Simulation summary

| compound | space group | functional | computed smallest direct gap [eV] | median energy of the optical transitions [eV] |
|---|---|---|---|---|
| Lu2Ge2O5 | P-3m1 | SCAN0 | 2.381 | 7.089 |